Simulation summary

ScZnAlO<sub>4</sub> (space group No. 160); PBEsol; static ε<sub>r</sub>: 14
SrCaAlTaO<sub>6</sub> (space group No. 216); r2SCAN+D3(BJ); static ε<sub>r</sub>: 51
K<sub>2</sub>Lu<sub>4</sub>TaNbO<sub>12</sub> (space group No. 8); r²SCAN; static ε<sub>r</sub>: 16
Sr<sub>2</sub>Sb<sub>2</sub>O<sub>5</sub> (space group No. 12); PBEsol; static ε<sub>r</sub>: 22
Ba<sub>6</sub>S<sub>5</sub>Te (space group No. 12), sheared by +4.5% between the [001] and [010] axes; r²SCAN; static ε<sub>r</sub>: 14
Ag<sub>2</sub>TlBiCl<sub>6</sub> (space group No. 146); r²SCAN; static ε<sub>r</sub>: 13
LuYO4 (space group Cm); PBEsol; static ε<sub>r</sub>: 11
Sc<sub>3</sub>In<sub>3</sub>GaN<sub>7</sub> (space group No. 160), -0.5% (0001) biaxial strain; PBEsol (remark: doubtful); static ε<sub>r</sub>: 49
CaGe<sub>4</sub>O<sub>9</sub> (space group No. 5), +0.5% (010) biaxial strain; PBEsol; static ε<sub>r</sub>: 14
Cu<sub>2</sub>GaBTeSe<sub>3</sub> (space group No. 1); PBEsol (remark: doubtful); static ε<sub>r</sub>: 13
Na<sub>2</sub>CaGeCl<sub>6</sub> (space group No. 146), under 2 GPa; r²SCAN; static ε<sub>r</sub>: 11
RhAsSe (space group No. 198); PBEsol; static ε<sub>r</sub>: 26
Li<sub>7</sub>TaO<sub>6</sub> (space group No. 146), -0.75% (11-20) biaxial strain; PBEsol; static ε<sub>r</sub>: 13
TeSe<sub>3</sub>O<sub>8</sub> (space group No. 5); PBEsol; static ε<sub>r</sub>: 46
Sr<sub>2</sub>CdH<sub>6</sub> (space group No. 225), at the lattice parameters of Ba<sub>2</sub>CdH<sub>6</sub>; PBEsol (remark: doubtful: two programs disagree under PBEsol); static ε<sub>r</sub>: 104
K<sub>2</sub>InBiBr<sub>6</sub> (space group No. 146); PBEsol; static ε<sub>r</sub>: 15